DFT results

| Formula | Symmetry | Case | Method | Result |
|---|---|---|---|---|
| Ca2Pd2Bi | - | (100) film, about 8 Å thick (on the ordered crystal's own axes), with Sr for the outermost Ca | HSE06 | work function 2.4 eV |
| CuLaSrTe3 (010) surface | #11 | 8.7 Å slab | PBEsol | electron affinity 3.4 eV |